Simulation summary

crystal & symmetry & system & functional & result \\
\hline
monoclinic Pb2Ti4O9F2 & C2/m & +2% biaxial strain in the (010) plane, other dimensions held & r2SCAN meta-GGA & average nearest-neighbor distance ⟨d_NN⟩ 2.006 Å; shortest O–X distance (X in the first shell) 1.779 Å; maximum first-shell O–neighbour separation r_max 2.116 Å \\
Ga6NP5 & P3m1 & +1% biaxial strain in the (0001) plane, other dimensions held & r2SCAN meta-GGA & average nearest-neighbor distance ⟨d_NN⟩ 2.270 Å; shortest Ga–X distance (X in the first shell) 1.961 Å; maximum first-shell Ga–neighbour separation r_max 2.362 Å \\
tetragonal HfZrTi2Cu4Si8 & I4mm & +3% shear strain between [110] and [001] & r2SCAN meta-GGA & average nearest-neighbor distance ⟨d_NN⟩ 2.488 Å; shortest Ti–X distance (X in the first shell) 2.626 Å; maximum first-shell Ti–neighbour separation r_max 2.925 Å \\
CaS2C2O6F6 & R-3 & +2.4% biaxial strain in the (0001) plane, other dimensions held & r²SCAN+D3(BJ) & average nearest-neighbor distance ⟨d_NN⟩ 1.449 Å; shortest F–X distance (X in the first shell) 1.341 Å; maximum first-shell F–neighbour separation r_max 1.341 Å \\
triclinic Na4AlGa3O8 & P1 & on the lattice of Cu4AlGa3O8 & r2SCAN meta-GGA & average nearest-neighbor distance ⟨d_NN⟩ 1.871 Å; average distance from the Na site to its first coordination shell 2.160 Å \\
cubic Hf3AuN & Pm-3m & +2% biaxial strain in the (110) plane, other dimensions held & r2SCAN meta-GGA & average nearest-neighbor distance ⟨d_NN⟩ 2.396 Å; shortest N–X distance (X in the first shell) 2.215 Å; maximum first-shell N–neighbour separation r_max 2.237 Å \\
PtInSi & P4/nmm & +1.5% uniaxial strain along [110], other dimensions held & r2SCAN meta-GGA & average nearest-neighbor distance ⟨d_NN⟩ 2.593 Å; shortest Si–X distance (X in the first shell) 2.465 Å; maximum first-shell Si–neighbour separation r_max 2.465 Å \\
trigonal CsKSnF6 & P312 & on the lattice of CsTlSnF6 & HSE06 hybrid DFT & average nearest-neighbor distance ⟨d_NN⟩ 2.195 Å; avg. NN distance at the K site (6 neighbors) 2.733 Å \\
rhombohedral Zr3NO & R-3 & +1.12% shear strain between [1-100] and [0001] & r2SCAN meta-GGA & average nearest-neighbor distance ⟨d_NN⟩ 2.249 Å; shortest N–X distance (X in the first shell) 2.237 Å; maximum first-shell N–neighbour separation r_max 2.297 Å \\
tetragonal Ni2CoAl3 & P4/mmm & on the lattice of Pt2CoAl3 & r2SCAN meta-GGA & average nearest-neighbor distance ⟨d_NN⟩ 2.588 Å; avg. NN distance at the Ni site (12 neighbors) 2.695 Å \\
cubic Zn3CuS4 & P-43m & +3% uniaxial strain along [111], other dimensions held & r2SCAN meta-GGA & average nearest-neighbor distance ⟨d_NN⟩ 2.314 Å; shortest S–X distance (X in the first shell) 2.298 Å; maximum first-shell S–neighbour separation r_max 2.359 Å \\
tetragonal InAlSe2 & P4/mmm & on the lattice of InSbSe2 & r2SCAN meta-GGA & average nearest-neighbor distance ⟨d_NN⟩ 2.931 Å; avg. NN distance at the Al site (6 neighbors) 2.964 Å \\
trigonal ZrHfGaC & P3m1 & on the lattice of ZrNbGaC & r2SCAN meta-GGA & average nearest-neighbor distance ⟨d_NN⟩ 2.401 Å; avg. NN distance at the Hf site (3 neighbors) 2.226 Å \\
TiZrVS6 & P3m1 & on the lattice of HfZrVS6 & rev-vdW-DF2 & average nearest-neighbor distance ⟨d_NN⟩ 2.475 Å; avg. NN distance at the Ti site (6 neighbors) 2.455 Å \\
TaS2 & - & sheet, +2.4% uniaxial strain in its plane, at right angles to a shortest lattice vector, other dimensions held & r2SCAN meta-GGA & average nearest-neighbor distance ⟨d_NN⟩ 2.478 Å; vertical distance between the top and bottom atoms 3.077 Å; shortest Ta–X distance (X in the first shell) 2.478 Å; maximum first-shell Ta–neighbour separation r_max 2.496 Å \\
hexagonal Nb4LiAlC2 & P-6m2 & on the lattice of Nb4ZnAlC2 & r2SCAN meta-GGA & average nearest-neighbor distance ⟨d_NN⟩ 2.342 Å; avg. NN distance at the Li site (12 neighbors) 3.036 Å \\
rhombohedral Zr2Ti2Ru3N7 & R3m & -1.5% biaxial strain in the (0001) plane, other dimensions held & r2SCAN meta-GGA & average nearest-neighbor distance ⟨d_NN⟩ 2.106 Å; shortest Ti–X distance (X in the first shell) 2.018 Å; maximum first-shell Ti–neighbour separation r_max 2.252 Å \\
orthorhombic Ru3Pt2PdNi6 & Pmm2 & on the lattice of Fe3Pt2PdNi6 & GGA-PBEsol & average nearest-neighbor distance ⟨d_NN⟩ 2.520 Å; avg. NN distance at the Ru site (12 neighbors) 2.562 Å \\
tetragonal BaLu2PdO5 & P4/mbm & on the lattice of BaLa2PdO5 & HSE06 hybrid DFT & average nearest-neighbor distance ⟨d_NN⟩ 2.248 Å; avg. NN distance at the Lu site (8 neighbors) 2.502 Å \\
6H-SiC & P63mc & +2.25% shear strain between [1-100] and [11-20] & HSE06 hybrid DFT & average nearest-neighbor distance ⟨d_NN⟩ 1.873 Å; shortest C–X distance (X in the first shell) 1.873 Å; maximum first-shell C–neighbour separation r_max 1.890 Å \\
Zn5HgSe3Te3 & P3m1 & +4.5% shear strain between [11-20] and [1-100] & HSE06 hybrid DFT & average nearest-neighbor distance ⟨d_NN⟩ 2.538 Å; shortest Se–X distance (X in the first shell) 2.467 Å; maximum first-shell Se–neighbour separation r_max 2.657 Å \\
orthorhombic NbNi2Al8 & Immm & +4.5% biaxial strain in the (100) plane, other dimensions held & r2SCAN meta-GGA & average nearest-neighbor distance ⟨d_NN⟩ 2.636 Å; shortest Ni–X distance (X in the first shell) 2.571 Å; maximum first-shell Ni–neighbour separation r_max 2.863 Å \\
cubic SrB6 & Pm-3m & on the lattice of CaB6 & GGA-PBEsol & average nearest-neighbor distance ⟨d_NN⟩ 1.864 Å; avg. NN distance at the Sr site (24 neighbors) 3.037 Å \\
Mg2PbHg4Te7 & R3m & on the lattice of Mg2CdHg4Te7 & HSE06 hybrid DFT & average nearest-neighbor distance ⟨d_NN⟩ 2.804 Å; avg. NN distance at the Pb site (4 neighbors) 3.087 Å \\